Computed values

crystal & system & method & remark & result \\
\hline
4H-silicon carbide & Mg-B pair (Mg_Si–B_Si), kk configuration on Si sites, total magnetic moment 1 μ_B for q = -2 and 0 μ_B for q = -3, metastable configuration for q = -3 & HISS & the pair isn't bound at some charges; such values missed their lab check & reorganization energy in charge state -2, from the optimized geometry of charge state -3 0.48 eV; mean number of phonons emitted (Huang–Rhys factor) on relaxing in charge state -2 from the charge -3 geometry 6.2; ħω_eff, charge state q = -2, along the -2/-3 configuration coordinate 72 meV; reorganization energy in charge state -3, from the optimized geometry of charge state -2 0.50 eV; mean number of phonons emitted (Huang–Rhys factor) on relaxing in charge state -3 from the charge -2 geometry 6.2; ħω_eff, charge state q = -3, along the -2/-3 configuration coordinate 77 meV \\
diamond cubic silicon & N-Bi pair (N_i–Bi_Si), total spin moment of 1 μB in the +1 charge state and 0 μB in the 0 charge state & DFT-r2SCAN & such values missed their lab check & reorganization energy in charge state +1, from the optimized geometry of charge state 0 0.23 eV; mean number of phonons emitted (Huang–Rhys factor) on relaxing in charge state +1 from the charge 0 geometry 24; ħω_eff, charge state q = +1, along the +1/0 configuration coordinate 10 meV; reorganization energy in charge state 0, from the optimized geometry of charge state +1 0.33 eV; mean number of phonons emitted (Huang–Rhys factor) on relaxing in charge state 0 from the charge +1 geometry 17; ħω_eff, charge state q = 0, along the +1/0 configuration coordinate 19 meV \\